Calculated properties

* Ti4AlC2S [#187]: r2SCAN+rVV10 (remark: doubtful: it includes the strain energy of another functional's geometry) formation energy per atom -1.15 eV/atom
* MoN [#62], -0.8% uniaxial strain along [001]: r2SCAN DOS near EF (about ±0.2 eV) 0.368 states/eV per atom, strain energy 0.890 meV atom⁻¹, uniaxial stress σ (positive in tension) -3.486 GPa
* Mn2PtAl3 [#47], spins parallel: PBEsol volume 12.9 Å³/atom
* InRhF6 [#148]: LDA formation energy per atom -2.25 eV/atom
* Li2CdTe2 [P21/m]: r2SCAN volume 27.5 Å³/atom
* LiVSe2 [#160], -0.75% biaxial strain in the (0001) plane: M11-L orientationally averaged effective hole mass (harmonic average) 1.725 m0
* Sr2AuIn [#38]: MACE-MPA-0 (machine-learned potential) bulk modulus 27 GPa
* InGa6As7 [R3m], -1.6% biaxial strain in the (0001) plane: evGW0@r2SCAN theoretical direct gap Eg,dir 1.211 eV
* A-La2O3, +2.4% shear strain between [0001] and [1-100]: WC (remark: doubtful) orientationally averaged effective hole mass (harmonic average) 1.540 m0
* MgZnHg2Te4 [#121], +1% biaxial strain in the (001) plane: MACE-MPA-0 (machine-learned potential) strain energy 0.882 meV atom⁻¹, avg. in-plane stress (+ = tension) 0.406 GPa
* Zr2HfS2Se4 [P3m1]: HSE06 theoretical band gap 0.98 eV
* Rh3NiGa2 [P-3m1]: BEEF-vdW net magnetic moment μ 0.24 μ_B/atom